{"formula": "aqueous Ge(OGeH₃)₂(OH)-OGeH₃ + H₂O₂ reaction (Ge–O cleaved, etchant O–O bond preserved, GeO₂ cluster model)", "case": "3 additional explicit H₂O, etchant at 1 mol L⁻¹, associative reaction path", "xc": "ωB97M-V/SMD//B3LYP-D4", "remark": "this method missed its lab check", "gas-phase electronic contribution to the activation free energy at 25 °C [kJ/mol]": -75.9, "implicit-solvent correction to the activation free energy at 25 °C [kJ/mol]": 72.4, "ΔZPE‡ at 25 °C [kJ/mol]": 10.1, "thermal enthalpy contribution to the Gibbs free energy of activation at 25 °C [kJ/mol]": -6.7, "activation entropy term −TΔS‡ at 25 °C [kJ/mol]": 70.2}